Calculated properties

AlN(10-10) surface with each top-layer Al capped by one OH and each top-layer N by one H, band of the symmetric Si-C stretch of CH3 bonded to Si (one mode per cell) at the reacting site after the step O-H* + SiMe3(NMe2) → O-SiMe3* + HNMe2, cell area 0.9 nm² by rev-vdW-DF2 (remark: the product may have lower forms) -> average length of the stretching bonds 1.879 Å
the gas-phase protolysis HfCl3F + HF → HfCl2F2 + HCl by PW6B95-D3(BJ)//ωB97X-D3(BJ) (remark: the same calculation in ωB97M-V missed its lab check on activation energies) -> activation enthalpy at 298 K relative to the separated reactants on the singlet surface -3.3 kJ/mol
atomic P on the Pd(100) surface, 1.6 P atoms/nm², most stable site by r2SCAN+rVV10 on rescaled rev-vdW-DF2 geometries (remark: the same calculation in rev-vdW-DF2 missed its lab check on pure metals) -> P chemisorption energy (gas ref. PH3 − 3/2 H2, exothermic negative) -3.08 eV
a shorted capacitor of polar (Pca21) Hf0.5Zr0.5O2 (001) between Mo(110) electrodes, 8 cation planes thick, ordered alloy, bcc Mo strained to fit the film, single domain, polarization counted from cubic fluorite, with Sn in place of all the outermost cations at its top interface by LDA on r2SCAN+rVV10 geometries (remark: not checked against measurements; an interface reacted; such voltages were far off in lab checks, mostly with the wrong sign) -> built-in bias Vbi (TE minus BE electron barrier, D = 0) 0.58 V